Formula, Symmetry, System, Method, Remark, Result
tetragonal TaNb2MoCo8, P-4m2, -, r²SCAN, -, "near-Fermi-level density of states (DOS, window half-width ≈ 0.4 eV) 1.466 states/eV per atom"
tetragonal CaLa4Zn5(110) surface, P4/mmm, 10.4 Å film, vdW-DF2, -, vacuum work function 3.32 eV
YV6Sn6, P6/mmm, -, GGA-PBEsol, -, "near-Fermi-level density of states (DOS, window half-width ≈ 0.4 eV) 0.632 states/eV per atom"
trigonal ScPbIO6, P312, -, MACE-MPA-0 (machine-learned potential), -, atomic volume 15.4 Å3/atom
monoclinic V4W3, C2/m, -, WC, -, "near-Fermi-level density of states (DOS, window half-width ≈ 0.4 eV) 0.993 states/eV per atom"
tetragonal ZrMnGe2, P4/nmm, "Mo_Mn, 1 in 8", r²SCAN, doubtful: the reference from which the result counts may be unsound, relative change in volume per atom 3.014 %
ordered GaTe0.5S0.5, -, two-dimensional (2D) nanosheet, GGA-PBEsol, -, effective mass of electrons 0.22 m₀
orthorhombic Pb2CdS3(001) surface, Immm, 18.2 Å film, MGGAC, -, ionization energy 4.67 eV
tetragonal MgC2, P4_2/mnm, "Be_Mg, 12.5% Be", HSE, doubtful: the cell's symmetry or starting geometry may have kept it from a lower structure, "a 3.870 Å; lattice parameter c 4.962 Å; doped-site bond distance d_avg, averaged over the 2 nearest neighbours 1.754 Å; relative change in volume per atom -2.740 %"
tetragonal FeCo2Ni(110) surface, P4mm, 3.5 Å film, HSE, doubtful: it includes the strain energy of another functional's geometry, E_surf 1.83 J/m²
tetragonal ordered Ga0.25Al0.75Sb, I-42m, -, CAM-B3LYP+SOC, -, theoretical largest eigenvalue gap in the neighborhood of the Fermi level 3.732 eV; theoretical HOMO-LUMO gap 3.732 eV
rhombohedral SrMgC2O6, R-3, "Ga_C, 1 in 8", optB88-vdW, -, theoretical largest eigenvalue gap in the neighborhood of the Fermi level 4.667 eV; theoretical HOMO-LUMO gap 0.000 eV
Ga2Al2BN5, Imm2, -, GGA-PBEsol, -, incompressibility 218 GPa
Ge3N4, -, "(0001)-oriented film, about 8 Å thick, with P for the outermost N", HSEsol, -, theoretical energy gap 2.10 eV
orthorhombic Sc3ZnN(110) surface, Cmcm, 9.4 Å film, MACE-MPA-0 (machine-learned potential), -, E_surf 1.44 J/m²
Ta4Rh5, -, "(100)-oriented film, about 8 Å thick ({110} on the underlying cubic axes), with Co for the outermost Rh", GGA-PBEsol, -, average nearest-neighbor distance 2.492 Å; vertical distance between the top and bottom atoms 7.009 Å; substituent–host NN distance in the slab 2.427 Å